Computed values

Crystal & Symmetry & Case & Theory & Result \\
\hline
YNaOS (11-20) surface & P3m1 & 8.5 Å thick film & r²SCAN & calculated Eg^dir 3.515 eV \\
LiSrTiH6 & F-43m & vanadium replacing Ti, 1 out of 4 & PBE & total magnetization of the cell 5 Bohr magnetons; largest on-site spin moment 1.953 Bohr magnetons \\